DFT results

Calculations on ordered Zn0.25Cd0.25Hg0.5S0.75Se0.25 [Pm, #6] with SevenNet-l3i5 (machine-learned potential) yield a formation energy of -0.42 eV atom⁻¹. With LDA, we obtain for intermetallic La2Zn2Al3 [Cmcm, #63] a formation energy of -0.38 eV atom⁻¹. With r²SCAN, we obtain for intermetallic Sc3Rh2Ag [P4/mmm, #123] a formation energy of -0.82 eV atom⁻¹. With SOGGA, we obtain for the magnesium osmium oxide MgOsO4 [P2/c, #13] (remark: doubtful: it includes the strain energy of another functional's geometry) a formation energy of -1.53 eV atom⁻¹. With rev-vdW-DF2, we obtain for Nb9Te4Se2 [C2/m, #12] a formation energy of -0.43 eV atom⁻¹. With LDA, we obtain for intermetallic Ag3Cu2 [I4/mmm, #139] (remark: doubtful: it includes the strain energy of another functional's geometry) a formation energy of 0.06 eV atom⁻¹. Calculations on intermetallic Pt4AgCu5 [P4/mmm, #123] with GGA-PBEsol yield a formation energy of -0.09 eV atom⁻¹. Calculations on the titanium cobalt germanide Ti2CoGe [Pmc21, #26] with PET-OMat-S (machine-learned potential) yield a formation energy of -0.50 eV atom⁻¹. With LDA, we obtain for ordered Zn0.5Cd0.5SnSb2 [I-4, #82] a formation energy of -0.01 eV atom⁻¹. With GGA-PBEsol, we obtain for BiSn4AsP [P21/m, #11] a formation energy of -0.02 eV atom⁻¹. With OFR2, we obtain for FeSi2 [P4/mmm] (remark: doubtful: it includes the strain energy of another functional's geometry) a formation energy of -0.35 eV atom⁻¹. Measurements on it find a formation enthalpy of -77.8 kJ/mol (tetragonal). With r²SCAN, we obtain for CdNa2GeO4 [I-4, #82] a formation energy of -1.76 eV atom⁻¹. With r²SCAN, we obtain for Al2Ga3N3As2 [Cm, #8] a formation energy of -0.56 eV atom⁻¹. Calculations on intermetallic LiZn3Sc8Ni4 [I4/mmm, #139] with GGA-PBEsol yield a formation energy of -0.38 eV atom⁻¹. With HSE, we obtain for the calcium magnesium titanium oxide CaMg3Ti4O12 [Pm, #6] a formation energy of -3.11 eV atom⁻¹. Calculations on Mg3S2Se [Immm, #71] with r2SCAN+SOC (remark: doubtful: it includes the strain energy of another functional's geometry) yield a formation energy of -1.61 eV atom⁻¹. With r²SCAN, we obtain for the strontium cadmium phosphide Sr3Cd2P4 [C2/m, #12] a formation energy of -0.96 eV atom⁻¹. Calculations on the zirconium mercury sulfide ZrHgS2 [R-3m, #166] with SG4 (remark: doubtful: it includes the strain energy of another functional's geometry) yield a formation energy of -1.08 eV atom⁻¹. Calculations on a sheet of Bi2Sb4Se4Te5 [Cm] (1 layer) with r2SCAN+D3(BJ) yield a formation energy of -0.17 eV atom⁻¹. Calculations on the scandium gallium oxide ScGaO3 [C2/c, #15] with r²SCAN yield a formation energy of -2.97 eV atom⁻¹. With HSE, we obtain for intermetallic Pd6AgBi [P4/mmm, #123] a formation energy of -0.29 eV atom⁻¹. Calculations on intermetallic Sc6RuCo [I4/mmm, #139] with GGA-PBEsol yield a formation energy of -0.21 eV atom⁻¹. With r2SCAN+rVV10, we obtain for intermetallic FeGa [R-3m, #166] a formation energy of -0.12 eV atom⁻¹. With WC, we obtain for AlZn2NO2 [Cmc21, #36] (remark: doubtful: it includes the strain energy of another functional's geometry) a formation energy of -1.52 eV atom⁻¹. Calculations on Ta2CN [P-6m2] with BEEF-vdW (remark: doubtful: it includes the strain energy of another functional's geometry) yield a formation energy of -0.68 eV atom⁻¹. Calculations on the lead cadmium iodide Pb2CdI6 [P-31m, #162] with PET-OMAD-S+D3(BJ) (machine-learned potential) yield a formation energy of -0.90 eV atom⁻¹. With r²SCAN, we obtain for Y2Pd6In [P-3m1] a formation energy of -0.77 eV atom⁻¹. Calculations on the lanthanum gold zinc silicide LaAuZn2Si [Imm2, #44] with GGA-PBEsol yield a formation energy of -0.58 eV atom⁻¹. With HSE, we obtain for the silver gold telluride AgAuTe [C2/m, #12] (remark: doubtful: it includes the strain energy of another functional's geometry) a formation energy of -0.10 eV atom⁻¹. Calculations on the titanium chromium silicide Ti2CrSi2 [P4/mbm, #127] with LDA yield a formation energy of -0.68 eV atom⁻¹. Calculations on the copper germanide Cu8Ge [I4/mmm, #139] with PET-OMat-S (machine-learned potential) yield a formation energy of 0.00 eV atom⁻¹. Calculations on GaIn4BAs6 [Pm, #6] with r²SCAN yield a formation energy of -0.20 eV atom⁻¹.